| compound | case | method | Cu 2p3/2 core-level binding energy relative to E_F (calibrated against one experimental peak) [eV] | Cu 2p3/2 chemical shift referenced to the substrate's own Cu 2p3/2 line [eV] |
|---|---|---|---|---|
| clean Cu(100) | surface Cu atom (bonded to 12 Cu; 1.7 Å below the surface's top heavy atom; one of 16 alike) | RPBE ΔSCF on r²SCAN+rVV10 geometries | 932.77 | -0.04 |